First-principles data

Q: What does BSE on r2SCAN give for potassium molybdate(VI) (K2MoO4) in C2/m?
A: The O K-edge linear dichroism is 2.98 Mb and the Bethe-Salpeter exciton binding energy E_b of the first O 1s absorption peak is 3.9 eV.

Q: What does BSE on r2SCAN give for Bi2CaO4 in C2/m?
A: The O K-edge linear dichroism is 2.29 Mb and the Bethe-Salpeter exciton binding energy E_b of the first O 1s absorption peak is -0.3 eV.

Task: estimate the BSE on r2SCAN result for Y2GeO5 in C2/c.
Answer: O K-edge linear dichroism 1.64 Mb and Bethe-Salpeter exciton binding energy E_b of the first O 1s absorption peak 0.4 eV

Task: estimate the BSE on r2SCAN result for 2H-copper(I) aluminate.
Answer: O K-edge linear dichroism 2.53 Mb and Bethe-Salpeter exciton binding energy E_b of the first O 1s absorption peak 0.7 eV

Task: estimate the BSE on r2SCAN result for GeLi2O4Rb2 in P-1.
Answer: O K-edge linear dichroism 3.59 Mb and Bethe-Salpeter exciton binding energy E_b of the first O 1s absorption peak 1.9 eV

Task: estimate the BSE on r2SCAN result for O3Rb2Zn2 in C2/m.
Answer: O K-edge linear dichroism 2.06 Mb and Bethe-Salpeter exciton binding energy E_b of the first O 1s absorption peak -1.3 eV

Q: What does BSE on r2SCAN give for Ba5OS4 in R-3m?
A: The O K-edge linear dichroism is 0.62 Mb and the Bethe-Salpeter exciton binding energy E_b of the first O 1s absorption peak is -0.6 eV.

Q: What does BSE on r2SCAN give for O3Sr in Aea2?
A: The O K-edge linear dichroism is 2.69 Mb and the Bethe-Salpeter exciton binding energy E_b of the first O 1s absorption peak is 4.7 eV.

Q: What does BSE on r2SCAN give for PbZrO4 in P2/c?
A: The O K-edge linear dichroism is 2.44 Mb and the Bethe-Salpeter exciton binding energy E_b of the first O 1s absorption peak is 0.9 eV.

Task: estimate the BSE on r2SCAN result for carbon dioxide-III in Cmce.
Answer: O K-edge linear dichroism 5.97 Mb and Bethe-Salpeter exciton binding energy E_b of the first O 1s absorption peak 6.1 eV

Q: What does BSE on r2SCAN give for zinc chromate(VI) (ZnCrO4) in Cmcm?
A: The O K-edge linear dichroism is 3.63 Mb and the Bethe-Salpeter exciton binding energy E_b of the first O 1s absorption peak is 2.6 eV.

Q: What does BSE on r2SCAN give for Bi3W2SbO12 in P1?
A: The O K-edge linear dichroism is 3.50 Mb and the Bethe-Salpeter exciton binding energy E_b of the first O 1s absorption peak is 0.5 eV.

Q: What does BSE on r2SCAN give for dirubidium molybdate (Rb2MoO4) in C2/m?
A: The O K-edge linear dichroism is 2.94 Mb and the Bethe-Salpeter exciton binding energy E_b of the first O 1s absorption peak is 3.9 eV.

Q: What does BSE on r2SCAN give for hafnium tungstate (HfW2O8) in C2/c?
A: The O K-edge linear dichroism is 2.01 Mb and the Bethe-Salpeter exciton binding energy E_b of the first O 1s absorption peak is 1.4 eV.

Task: estimate the BSE on r2SCAN result for pseudobrookite-type O5Sc2Ti.
Answer: O K-edge linear dichroism 2.11 Mb and Bethe-Salpeter exciton binding energy E_b of the first O 1s absorption peak 2.0 eV

Q: What does BSE on r2SCAN give for Ga4O8Sn in C2/m?
A: The O K-edge linear dichroism is 2.83 Mb and the Bethe-Salpeter exciton binding energy E_b of the first O 1s absorption peak is -2.2 eV.